Calculated properties

The (110) surface plane of tetragonal Pt4NiAu intermetallic (P4/mmm) (7.8 Å thick film) was studied in HSEsol, where its calculated band gap equals 0.00 eV.

monoclinic SrTiP2O8 (C2/c) was studied in B3LYP, where its calculated widest gap near the Fermi level equals 4.722 eV and its calculated gap between filled and empty levels equals 4.722 eV. Experimentally, SrTiP2O8 (phase not stated) has an optical gap of 3.6 eV (UV absorption edge, UV-Vis absorption).

Ru incorporated on the Nb sublattice in tetragonal KNaLaNbO5 (P4/nmm) (1/4 substitution) was studied in optPBE-vdW (remark: doubtful), where its calculated widest gap near the Fermi level equals 1.028 eV.

Nb incorporated on the Ti sublattice in rhombohedral titanium silver sulfide Ti3Ag3S8 (R-3m) (1/6 substitution) was studied in BEEF-vdW, where its density of states within about 0.4 eV of the Fermi level equals 0.371 states/eV per atom.

Within r2SCAN+D3(BJ)-ATM, a neutral Po-on-Sr antisite in Sr2MgPoO6 (C2/m) (30-atom cell, from the pure elements) is found to have a defect formation energy of 5.61 eV.

hexagonal zirconium nickel germanide Zr6NiGe2 (P-62m) was studied in OFR2, where its density of states within about 0.4 eV of the Fermi level equals 1.077 states/eV per atom.

Within vdW-DF-C09, a neutral La interstitial in LaNiGe (P4/nmm) (24-atom cell) is found to have a density of states within about 0.4 eV of the Fermi level of 0.749 states/eV per atom.

rhombohedral Sr4Pb4S4Te3Se (R3m) was studied in WC (remark: doubtful: it includes the strain energy of another functional's geometry), where its energy of mixing from SrPbSSe and SrPbSTe in the R3m structure equals 8.971 meV/atom.

Within r²SCAN, Cd incorporated on the Y sublattice in hexagonal Y2O3 (P-3m1) (1/18 substitution) is found to have a substitution energy of 8.50 eV.

The (110) surface of Ru2NiAl2 (I4mm) (8.3 Å film) was studied in MVS, where its density of states within about 0.2 eV of the Fermi level equals 0.963 states/eV per atom.

Within LDA, Pt incorporated on the Pd sublattice (site 1 of 4) in tetragonal Ca2Pd9Bi intermetallic (P4/mmm) (1/18 substitution) (remark: doubtful: it includes the strain energy of another functional's geometry) is found to have a substitution energy of 0.24 eV.

HfZr2Ir2Cu (C2/m) was studied in SevenNet-0 (machine-learned potential) (remark: doubtful: it relaxed to a cell whose proportions differ from the given one's by over 8%), where its bulk modulus equals 151 GPa.